{"compound": "Pm-3m BaMoO3(110) on Pnma LaInO3(100)", "method": "r²SCAN+rVV10 with HSE06 band edges", "remark": "this method failed a lab check: a barrier's change between two metals on one substrate", "electron barrier [eV]": 0.726, "hole barrier [eV]": 3.62}
{"compound": "film of Co2MnSi(110) on KH(110), lattice match 4", "method": "r²SCAN+rVV10 with HSE06 band edges", "remark": "this method failed a lab check: a barrier's change between two metals on one substrate", "electron barrier [eV]": 1.37, "hole barrier [eV]": 3.14}
{"compound": "Pm-3m VIr3(111) on Pnma BaSi2O5(100)", "method": "r²SCAN+rVV10 with HSE06 band edges", "remark": "this method failed a lab check: a barrier's change between two metals on one substrate", "electron barrier [eV]": 4.59, "hole barrier [eV]": 2.09}
{"compound": "P42/mnm IrO2(100) on P63/mmc MoS2(0001)", "method": "r²SCAN+rVV10 with HSE06 band edges", "remark": "this method failed a lab check: a barrier's change between two metals on one substrate", "electron barrier [eV]": 1.25, "hole barrier [eV]": 0.195}
{"compound": "GaAs(110) with a TiN overlayer", "method": "r²SCAN with HSE06 band edges", "remark": "this method failed a lab check: a barrier's change between two contacts on one III–V crystal; this method failed a lab check: a barrier's change between two nitrides or other such compounds on Si or Ge", "electron barrier [eV]": 0.435, "hole barrier [eV]": 0.791, "lab value": "TiN on GaAs: Schottky barrier for electrons = 0.83 eV (n-type)"}
{"compound": "Ir(001) in contact with LaPO4(010)", "method": "r²SCAN+rVV10 with HSE06 band edges", "electron barrier [eV]": 4.23}
{"compound": "monolayer GaTe on Ti(0001)", "method": "r²SCAN+rVV10 with HSE06 band edges", "remark": "this method failed a lab check: a barrier's change between two contacts, against spectra", "electron barrier [eV]": 0.669, "hole barrier [eV]": 1.45}
{"compound": "P63/mmc Ru(10-11) on P21/c ZrO2(110)", "method": "r²SCAN+rVV10 with HSE06 band edges", "remark": "this method failed a lab check: a barrier's change between two metals on one substrate", "electron barrier [eV]": 1.90, "hole barrier [eV]": 3.30}